Crystal; Space group; Case; Method; Result
NaBeAs; P4/nmm, tetragonal; -; PBEsol; low-frequency dielectric constant 13.9
LuGa2Ge2; I4/mmm, tetragonal; -; HISS; mean density of states in a window of roughly ±0.2 eV centred on E_F 0.308 states/eV per atom
PbMnF6; R-3m; -; RS-DDH; calculated band-gap energy 5.37 eV
HfVI6; C2/m; -0.75% biaxial strain in the (0001) plane; LDA; calculated band-gap energy 0.50 eV
CoIrNi4Cu2; I4/mmm, tetragonal; -; PET-OMat-S (machine-learned potential); "modulus of rigidity (Hill average) 87.69 GPa; Hill Young's modulus E_H 227.5 GPa; Γ-point frequency of the computational cell's topmost phonon branch 266.3 cm^-1; energy of mixing ΔE_mix (reference states: CoNi2Cu and IrNi2Cu, both in space group P4/mmm) -5.870 meV per atom; Poisson's ratio (Voigt–Reuss–Hill average) 0.297; v_L (polycrystal) 5.251 km/s"
ZnTiO3 (zinc metatitanate); Cmc2_1, orthorhombic; -; r2SCAN+D3(BJ); volume 10.4 Å³ per atom
MnNi5; Cmmm; -; HSE06; "mean density of states in a window of roughly ±0.2 eV centred on E_F 0.285 states/eV per atom; spin polarization near the Fermi level -25.65 %; maximum local spin moment 3.996 Bohr magnetons"
BaCaCu4Si4; Cmmm, orthorhombic; on the lattice of BaCaAu4Si4; rMS-RPBEl; mean density of states in a window of roughly ±0.2 eV centred on E_F 0.383 states/eV per atom
FrRbK2OBr2; I4mm, tetragonal; -; PBEsol; average electron effective mass 0.33 mₑ
W3N; P6_322, hexagonal; -; PBEsol; mean density of states in a window of roughly ±0.2 eV centred on E_F 0.527 states/eV per atom
Mg2CdZnTe4; Cm, monoclinic; +1.5% uniaxial strain along [010], other dimensions held; r2SCAN; "ΔE vs. the undeformed cell 1.411 meV per atom; uniaxial stress (tension positive) 0.903 GPa"
KLiSO4; F-43m; -; SCAN0; calculated E_g (direct) 7.604 eV